[DFT-r2SCAN] CoAl [Pm-3m], under a constant hydrostatic pressure of 4 GPa, in shear on (110) along [001], other stresses relaxed, stress and strain counted from the hydrostatic state (remark: run without spin, though a magnetic state lies lower at the highest stress): strain normal to the plane (at 21% shear strain) = 4.8 %, strain normal to the plane (at 24.5% shear strain) = 6.1 %, strain normal to the plane (at 28% shear strain) = 7.5 %, strain normal to the plane (at 31.5% shear strain) = 8.8 %, strain normal to the plane (at 35% shear strain) = 10.2 %